Computed values

Task: estimate the MS2 result for neodymium scandium oxide (Pnma, orthorhombic).
Answer: isotropic shear modulus 87.1 GPa, isotropic Young's modulus 224 GPa, isotropic Poisson's ratio 0.285, elastic constant C11 291 GPa, elastic constant C12 115 GPa and elastic constant C13 131 GPa